We ran transition-state theory on HSE06-D3(BJ)//r²SCAN+rVV10 on the reaction O-H* + WOCl4 → O-WOCl3* + HCl at a full inhibitor layer of (dimethylamino)trimethylsilane (bound by SiMe3(NMe2) + H* → SiC3H9* + C2H7N; 2.7 per nm²) on amorphous Al2O3 with 7.2 OH per 100 Å² of surface (1.11 nm² cell, gas at 10 Pa) (remark: not checked against measurements; one patch of a glass that a learned potential made; the slab has a lower form; with estimated vibrations) and found that its log10(r_net / s⁻¹) per site at 250 °C, competing reactions neglected is -5.7, its log10(r_net / s⁻¹) per site at 400 °C, competing reactions neglected is -4.7 and its log10(r_net / s⁻¹) per site at 550 °C, competing reactions neglected is -4.0.
We ran transition-state theory on rev-vdW-DF2//r²SCAN+rVV10 on the reaction O-[C4H12NSi]* + Hf(OiPr)4 → O-Hf(OiPr)3* + [C4H12NSi]OiPr (Hf(OiPr)4 = tetraisopropoxohafnium) at a full inhibitor layer of bis(dimethylamino)dimethylsilane (bound by SiMe2(NMe2)2 + H* → SiC4H12N* + C2H7N; 1.7 per nm²), less one molecule per cell, on amorphous HfO2 with 6.7 OH per 100 Å² of surface (1.19 nm² cell, gas at 10 Pa) (remark: not checked against measurements; crowded by its periodic images; one patch of a glass that a learned potential made; with estimated vibrations) and found that its log10(r_net / s⁻¹) per site at 150 °C, competing reactions neglected is -7.1, its log10(r_net / s⁻¹) per site at 250 °C, competing reactions neglected is -7.0 and its log10(r_net / s⁻¹) per site at 350 °C, competing reactions neglected is -7.0.
We ran transition-state theory on r²SCAN+rVV10 on the reaction [C5H4N]* + Mo(CO)6 → [C5H4N]Mo(CO)5* + CO at a full inhibitor layer of pyridine (bound by pyridine → C5H4N* + ½ H2; 4.5 per nm²) on bare TiN(100) slab (1.78 nm² cell, gas at 10 Pa) (remark: not checked against measurements; from a constrained structure, not a true saddle; its electronic state is in doubt; the final products' energy is unknown; with estimated vibrations) and found that its log10(r_net / s⁻¹) per site at 150 °C, competing reactions neglected is -60.9, its log10(r_net / s⁻¹) per site at 250 °C, competing reactions neglected is -49.6 and its log10(r_net / s⁻¹) per site at 350 °C, competing reactions neglected is -41.9.
When the reaction [C11H26NSi]* + HfCp(NMe2)3 → NMe2* + [C11H26NSi]Hf(C5H5)(NMe2)2* (HfCp(NMe2)3 = (cyclopentadienyl)tris(dimethylamido)hafnium) at a full inhibitor layer of (dimethylamino)dimethyl(octyl)silane (bound by SiMe2(nOct)(NMe2) → SiC12H28N* + ½ H2; 1.9 per nm²), less one molecule per cell, on clean ruthenium (0001) surface (1.57 nm² cell, gas at 10 Pa) is calculated with transition-state theory on optB88-vdW//r²SCAN+rVV10 (remark: not checked against measurements; from a constrained structure, not a true saddle; the final products' energy is unknown; the reference layer relaxed to a lower form; with estimated vibrations), the log10(r_net / s⁻¹) per site at 150 °C, competing reactions neglected is -30.3, the log10(r_net / s⁻¹) per site at 250 °C, competing reactions neglected is -24.8 and the log10(r_net / s⁻¹) per site at 350 °C, competing reactions neglected is -21.9.
We ran transition-state theory on optB88-vdW//r²SCAN+rVV10 on the reaction O-H* + Cu(hfac)2 → O-Cu(hfac)* + Hhfac (Cu(hfac)2 = bis(hexafluoroacetylacetonato)copper) on amorphous SiO2 with 4.1 OH per 100 Å² of surface (2.90 nm² cell, gas at 10 Pa) (remark: r2SCAN+rVV10 missed its lab check on sticking probabilities; one patch of a glass that a learned potential made; the slab has a lower form) and found that its log10(r_net / s⁻¹) per site at 150 °C, competing reactions neglected is -0.1, its log10(r_net / s⁻¹) per site at 250 °C, competing reactions neglected is 2.6, its log10(r_net / s⁻¹) per site at 350 °C, competing reactions neglected is 2.2 and its log10(r_net / s⁻¹) per site at 450 °C, competing reactions neglected is 1.5.
When the reaction [C6H5N]H* + LaCp3 → [C6H5N]La(C5H5)2* + CpH (LaCp3 = tris(cyclopentadienyl)lanthanum) at a full inhibitor layer of aniline (bound by aniline → C6H6N* + ½ H2; 2.7 per nm²) on bare W(110) (1.48 nm² cell, gas at 10 Pa) is calculated with transition-state theory on r²SCAN+rVV10 (remark: not checked against measurements; with estimated vibrations), the log10(r_net / s⁻¹) per site at 150 °C, competing reactions neglected is -6.4, the log10(r_net / s⁻¹) per site at 250 °C, competing reactions neglected is -4.8 and the log10(r_net / s⁻¹) per site at 350 °C, competing reactions neglected is -4.4.
We ran transition-state theory on rev-vdW-DF2//r²SCAN+rVV10 on the reaction Ru(PhEt)(Et-chd·H)* + H2 → Ru(Et-chd·H)(H2)* + PhEt (with the co-reactant's H-H bond parted) on amorphous TiO2 (4.1 OH/nm²) after the reaction O-H* + Ru(PhEt)(Et-chd) → O-Ru(PhEt)(Et-chd·H)* (1.46 nm² cell, gas at 10 Pa) (remark: not checked against measurements; a lower path may exist; an approximate top, which may be no true saddle; one patch of a glass that a learned potential made; the precursor's own reaction is doubtful) and found that its log10(r_net / s⁻¹) per site at 150 °C, competing reactions neglected is -11.0, its log10(r_net / s⁻¹) per site at 250 °C, competing reactions neglected is -8.1, its log10(r_net / s⁻¹) per site at 350 °C, competing reactions neglected is -6.1 and its log10(r_net / s⁻¹) per site at 450 °C, competing reactions neglected is -4.7.
When the reaction Ru(tmm)(CO)3 → C7H5O3Ru* + H* (by C-H scission; Ru(tmm)(CO)3 = tricarbonyl(trimethylenemethane)ruthenium) on bare Cu(111) (0.88 nm² cell, gas at 10 Pa) is calculated with transition-state theory on optB88-vdW//r²SCAN+rVV10 (remark: r2SCAN+rVV10 missed its lab check on sticking probabilities; a lower, reacted state exists; assumes that the H is carried off), the log10(r_net / s⁻¹) per site at 150 °C, competing reactions neglected is -6.5, the log10(r_net / s⁻¹) per site at 250 °C, competing reactions neglected is -5.4, the log10(r_net / s⁻¹) per site at 350 °C, competing reactions neglected is -4.6 and the log10(r_net / s⁻¹) per site at 450 °C, competing reactions neglected is -4.0.
We ran transition-state theory on r²SCAN+rVV10 on the reaction O-[C3H9Si]* + Hf(NMe2)4 → O-Hf(NMe2)3* + [C3H9Si]NMe2 (Hf(NMe2)4 = tetrakis(dimethylamido)hafnium) at a full inhibitor layer of (dimethylamino)trimethylsilane (bound by SiMe3(NMe2) + H* → SiC3H9* + C2H7N; 3.3 per nm²) on Si0.5Ge0.5(100) terminated with OH on the Si atom and H on the Ge atom of every dimer, on alternate sides of the row (1.22 nm² cell, gas at 10 Pa) (remark: not checked against measurements; from a constrained structure, not a true saddle; one random arrangement of the alloy; the final products' energy is unknown; with estimated vibrations) and found that its log10(r_net / s⁻¹) per site at 150 °C, competing reactions neglected is -38.7, its log10(r_net / s⁻¹) per site at 250 °C, competing reactions neglected is -32.6 and its log10(r_net / s⁻¹) per site at 350 °C, competing reactions neglected is -28.4.
When the reaction Ru(EtCp)(dmpd) → C14H19Ru* + H* (by C-H scission, on the surface's metal atoms; Ru(EtCp)(dmpd) = (2,4-dimethylpentadienyl)(ethylcyclopentadienyl)ruthenium) on distorted cubic TaN(100), bare (1.54 nm² cell, gas at 10 Pa) is calculated with transition-state theory on rev-vdW-DF2//r²SCAN+rVV10 (remark: this method missed its lab check on sticking probabilities; a higher saddle may lie on the way; a structure isn't fully relaxed; assumes that the H is carried off; crowded by its periodic images; its electronic state is in doubt; other bonds change too; the adsorbed molecule has a nearly broken bond; the ideal slab's distortion is peculiar to this cell), the log10(r_net / s⁻¹) per site at 150 °C, competing reactions neglected is -3.5, the log10(r_net / s⁻¹) per site at 250 °C, competing reactions neglected is -0.1, the log10(r_net / s⁻¹) per site at 350 °C, competing reactions neglected is 2.3 and the log10(r_net / s⁻¹) per site at 450 °C, competing reactions neglected is 3.7.
We ran transition-state theory on optB88-vdW//r²SCAN+rVV10 on the reaction C4H9S* → C4H9* + S* at a full inhibitor layer of butanethiol (bound by BuSH → C4H9S* + H*; 5.1 per nm²) on pristine C54-TiSi2(001) (1.57 nm² cell) (remark: r2SCAN+rVV10 missed its lab check on layers' densities and losses; the loss may only thin the layer; the product can fall back, so it assumes a further step that takes 1 s; the products may lie far above their lowest places; the slab has a lower form; with estimated vibrations) and found that its log10(r_net / s⁻¹) per site at 150 °C, competing reactions neglected is -5.4, its log10(r_net / s⁻¹) per site at 250 °C, competing reactions neglected is -4.3, its log10(r_net / s⁻¹) per site at 350 °C, competing reactions neglected is -3.6 and its log10(r_net / s⁻¹) per site at 450 °C, competing reactions neglected is -3.1.
We ran transition-state theory on r²SCAN+rVV10 on the reaction O-H* + MoF6 → O-MoF5* + HF on GaN(0001) with 75% of the surface Ga atoms bearing OH and 25% bearing H2O (1.05 nm² cell, gas at 10 Pa) (remark: this method missed its lab check on sticking probabilities; a higher saddle may lie on the way; includes a surface proton's move; the polar slab has an unscreened field; the slab has a lower form) and found that its log10(r_net / s⁻¹) per site at 150 °C, competing reactions neglected is 3.2, its log10(r_net / s⁻¹) per site at 250 °C, competing reactions neglected is 4.2, its log10(r_net / s⁻¹) per site at 350 °C, competing reactions neglected is 4.2 and its log10(r_net / s⁻¹) per site at 450 °C, competing reactions neglected is 4.1.
When the reaction MoO2Cl2 → MoOCl2* + O* at a full inhibitor layer of CF3C2H4SH (bound by CF3C2H4SH → C3H4SF3* + ½ H2; 5.9 per nm²) on clean molybdenum (110) surface (1.54 nm² cell, gas at 10 Pa) is calculated with transition-state theory on optB88-vdW//r²SCAN+rVV10 (remark: not checked against measurements; from a constrained structure, not a true saddle; its electronic state is in doubt; the final products' energy is unknown; the top may be a constrained point on the way into the layer; with estimated vibrations), the log10(r_net / s⁻¹) per site at 250 °C, competing reactions neglected is -37.8, the log10(r_net / s⁻¹) per site at 400 °C, competing reactions neglected is -29.6 and the log10(r_net / s⁻¹) per site at 550 °C, competing reactions neglected is -24.3.
When the reaction O-H* + RuCp2 → O-Ru(C5H5)* + CpH (RuCp2 = bis(cyclopentadienyl)ruthenium) on OH-terminated 4H-SiC(0001) (one OH per surface Si atom) (0.98 nm² cell, gas at 10 Pa) is calculated with transition-state theory on rev-vdW-DF2//r²SCAN+rVV10 (remark: this method missed its lab check on sticking probabilities; a lower path may exist; on the hexagonally stacked one of this polytype's two terraces), the log10(r_net / s⁻¹) per site at 150 °C, competing reactions neglected is -29.9, the log10(r_net / s⁻¹) per site at 250 °C, competing reactions neglected is -24.2, the log10(r_net / s⁻¹) per site at 350 °C, competing reactions neglected is -20.3 and the log10(r_net / s⁻¹) per site at 450 °C, competing reactions neglected is -17.4.
When the reaction Mo(cht)(CO)2* + H2 → Mo(cht)(CO)(H2)* + CO on β-Si3N4(0001) with 6.0 OH and 6.0 NH per nm², carrying the product of Mo(cht)(CO)3 → Mo(cht)(CO)2* + CO (1.50 nm² cell, gas at 10 Pa) is calculated with transition-state theory on rev-vdW-DF2//r²SCAN+rVV10 (remark: not checked against measurements; a lower path may exist; the precursor's own reaction is doubtful; the slab has a lower form), the log10(r_net / s⁻¹) per site at 150 °C, competing reactions neglected is -16.5, the log10(r_net / s⁻¹) per site at 250 °C, competing reactions neglected is -12.8, the log10(r_net / s⁻¹) per site at 350 °C, competing reactions neglected is -10.3 and the log10(r_net / s⁻¹) per site at 450 °C, competing reactions neglected is -8.4.
When the reaction Ru(EtCp)* + H2 → RuH(EtCp)* + H* (with that H on an atom that held the fragment) on product state of O-H* + Ru(EtCp)(NC4H4) → O-Ru(EtCp)* + pyrrole on a-Ta2O5 at 4.7 OH nm⁻² (1.27 nm² cell, gas at 10 Pa) is calculated with transition-state theory on optB88-vdW//r²SCAN+rVV10 (remark: not checked against measurements; one patch of a glass that a learned potential made; the product can fall back, so it assumes a further step that takes 1 s; the slab has a lower form; with estimated vibrations), the log10(r_net / s⁻¹) per site at 150 °C, competing reactions neglected is -17.3, the log10(r_net / s⁻¹) per site at 250 °C, competing reactions neglected is -16.2, the log10(r_net / s⁻¹) per site at 350 °C, competing reactions neglected is -15.5 and the log10(r_net / s⁻¹) per site at 450 °C, competing reactions neglected is -15.0.
We ran transition-state theory on optB88-vdW//r²SCAN+rVV10 on the reaction MoO2Cl2 → MoO2Cl* + Cl* at a full inhibitor layer of butylphosphonic acid (bound by BuPO3H2 → PC4H10O3* + ½ H2; 5.4 per nm²) on bare Co(0001) (1.47 nm² cell, gas at 10 Pa) (remark: not checked against measurements; from a constrained structure, not a true saddle; the inhibitors move aside, over an unknown barrier; the product can fall back, so it assumes a further step that takes 1 s; the top may be a constrained point on the way into the layer; with estimated vibrations) and found that its log10(r_net / s⁻¹) per site at 250 °C, competing reactions neglected is -33.2, its log10(r_net / s⁻¹) per site at 400 °C, competing reactions neglected is -26.5 and its log10(r_net / s⁻¹) per site at 550 °C, competing reactions neglected is -24.1.
We ran transition-state theory on rev-vdW-DF2//r²SCAN+rVV10 on the reaction MoO2Cl2 → MoO2Cl* + Cl* at a full inhibitor layer of butanethiol (bound by BuSH → C4H9S* + ½ H2; 5.7 per nm²), less one molecule per cell, on clean iridium (111) surface (1.59 nm² cell, gas at 10 Pa) (remark: not checked against measurements; from a constrained structure, not a true saddle; the adsorbed precursor is ionized, so this holds only at about one per cell; the product can fall back, so it assumes a further step that takes 1 s; the top may be a constrained point on the way into the layer; with estimated vibrations) and found that its log10(r_net / s⁻¹) per site at 250 °C, competing reactions neglected is 0.0, its log10(r_net / s⁻¹) per site at 400 °C, competing reactions neglected is -2.9 and its log10(r_net / s⁻¹) per site at 550 °C, competing reactions neglected is -4.8.
When the reaction Hf(NMe2)4 → C8H23HfN4* + H* (by C-H scission; Hf(NMe2)4 = tetrakis(dimethylamido)hafnium) at a full inhibitor layer of aniline (bound by aniline → C6H6N* + ½ H2; 3.4 per nm²), less one molecule per cell, on bare WC(0001), ending in W (0.88 nm² cell, gas at 10 Pa) is calculated with transition-state theory on rev-vdW-DF2//r²SCAN+rVV10 (remark: not checked against measurements; assumes that the H is carried off; crowded by its periodic images; the layer has a lower form; with estimated vibrations), the log10(r_net / s⁻¹) per site at 150 °C, competing reactions neglected is 1.4, the log10(r_net / s⁻¹) per site at 250 °C, competing reactions neglected is -0.2 and the log10(r_net / s⁻¹) per site at 350 °C, competing reactions neglected is -1.3.
We ran transition-state theory on optB88-vdW//r²SCAN+rVV10 on the reaction Ru(dmpd)2 → Ru(dmpd)* + dmpd* (Ru(dmpd)2 = bis(2,4-dimethylpentadienyl)ruthenium) on clean platinum (111) surface (1.07 nm² cell, gas at 10 Pa) (remark: r2SCAN+rVV10 missed its lab check on sticking probabilities; a higher saddle may lie on the way; an unconfirmed saddle; crowded by its periodic images; its electronic state is in doubt; the adsorbed molecule has a nearly broken bond; with estimated vibrations) and found that its log10(r_net / s⁻¹) per site at 150 °C, competing reactions neglected is -2.8, its log10(r_net / s⁻¹) per site at 250 °C, competing reactions neglected is 0.3, its log10(r_net / s⁻¹) per site at 350 °C, competing reactions neglected is 2.5 and its log10(r_net / s⁻¹) per site at 450 °C, competing reactions neglected is 3.7.
When the reaction C4H12NOSi* + H* → C4H13NOSi at a full inhibitor layer of bis(dimethylamino)dimethylsilane (bound by SiMe2(NMe2)2 + H* → SiC4H12N* + C2H7N; 2.0 per nm²) on OH-terminated a-MoO3 (4.1 OH/nm²) as a model for molybdenum native oxide (1.46 nm² cell) is calculated with transition-state theory on HSE06-D3(BJ)//r²SCAN+rVV10 (remark: r2SCAN+rVV10 missed its lab check on layers' densities and losses; one patch of a glass that a learned potential made), the log10(r_net / s⁻¹) per site at 150 °C, competing reactions neglected is -7.2, the log10(r_net / s⁻¹) per site at 250 °C, competing reactions neglected is -3.3, the log10(r_net / s⁻¹) per site at 350 °C, competing reactions neglected is -0.6 and the log10(r_net / s⁻¹) per site at 450 °C, competing reactions neglected is 1.3.
We ran transition-state theory on rev-vdW-DF2//r²SCAN+rVV10 on the reaction Si-H* + Ru(tmm)(CO)3 → Si-Ru(CO)3(tmm·H)* (Ru(tmm)(CO)3 = tricarbonyl(trimethylenemethane)ruthenium) at a full inhibitor layer of butanethiol (bound by BuSH + NH2* → C4H9S* + NH3; 3.4 per nm²) on Si(100)-(2×1) with one Si–NH2 and one Si–H per dimer and all Si–NH2 sites along the same edge of the row (1.18 nm² cell, gas at 10 Pa) (remark: not checked against measurements; an unconfirmed saddle; the product can fall back, so it assumes a further step that takes 1 s; with estimated vibrations) and found that its log10(r_net / s⁻¹) per site at 150 °C, competing reactions neglected is -19.9, its log10(r_net / s⁻¹) per site at 250 °C, competing reactions neglected is -18.8 and its log10(r_net / s⁻¹) per site at 350 °C, competing reactions neglected is -18.1.
We ran transition-state theory on r²SCAN+rVV10 on the reaction O-H* + Mo(NtBu)2(NMe2)2 → O-Mo(NtBu)(NHtBu)(NMe2)2* (Mo(NtBu)2(NMe2)2 = bis(tert-butylimido)bis(dimethylamido)molybdenum) on disordered RuO2 layer on Ru(0001), with 3.8 OH per nm² (a model of ruthenium's native oxide) (1.57 nm² cell, gas at 10 Pa) (remark: this method missed its lab check on sticking probabilities; a structure isn't fully relaxed; includes a change of the surface's moments; its electronic state is in doubt; one patch of a glass that a learned potential made; the product can fall back, so it assumes a further step that takes 1 s; with estimated vibrations) and found that its log10(r_net / s⁻¹) per site at 150 °C, competing reactions neglected is -8.6, its log10(r_net / s⁻¹) per site at 250 °C, competing reactions neglected is -7.0, its log10(r_net / s⁻¹) per site at 350 °C, competing reactions neglected is -5.9 and its log10(r_net / s⁻¹) per site at 450 °C, competing reactions neglected is -5.1.